{"compound": "Ir₂₁AlCd₂", "space_group": "Immm", "method": "BEEF-vdW", "remark": "doubtful: it includes the strain energy of another functional's geometry", "energy of mixing from Ir7Cd and Ir7Al in the Fm-3m structure [meV/atom]": -11.29}